Calculations on neutral antisite germanium on the chlorine sublattice (site 2 of 2) in PbLi2GeCl6 (space group R3) (supercell size: 40 atoms) with r2SCAN+rVV10 yield a net magnetic moment of the simulation cell (spin only) of 1 μ_B and a largest single-site spin moment (m_max) of 0.288 μ_B.

Calculations on titanium at the tungsten position in hexagonal tungsten(VI) oxide (space group P6/mmm) (x_Ti = 11.1%) with r²SCAN (remark: doubtful) yield a net magnetic moment of the simulation cell (spin only) of 0.230 μ_B and a largest single-site spin moment (m_max) of 0.025 μ_B.